## Ba$_{2}$OsO$_{5}$(OH) (Cm)
DFT-r2SCAN results
heat of formation: -2.0 eV atom⁻¹

## NiPdPtCu (P4mm)
DFT-r2SCAN results
V$_{zz}$ at the Ni nucleus: 4.26 ×10²¹ V/m²
η$_{Q}$(Ni): 0.00
magnitude of the Ni quadrupole coupling constant: 16.7 MHz
highest-frequency Ni NQR line: 8.34 MHz
V$_{zz}$ at the Pd nucleus: 2.03 ×10²¹ V/m²
η$_{Q}$(Pd): 0.00

## Cu3GeTe4 (I-42m)
r2SCAN+rVV10 results
calculated electronic band gap E$_{g}$ with SOC included: 0.00 eV

## Y$_{4}$Ni$_{3}$Sn (Pmm2)
DFT-r2SCAN results
rigidity modulus: 19.4 GPa
Young's modulus (Y): 53.6 GPa
Poisson's ratio: 0.38
density: 6.11 g/cm³
modulus of hydrostatic compression: 71.6 GPa
elastic anisotropy (universal index): 2.7